Simulation summary

Task: estimate the r²SCAN+rVV10 result for Si(OEt)4 adsorbed on bare Co(0001) (coverage 0.68 per nm², intact).
Answer: shortest bond from adsorbate O to surface Co 2.23 Å, largest change in d(C–O) from the free to the adsorbed molecule 0.028 Å and largest change in d(Si–O) from the free to the adsorbed molecule 0.011 Å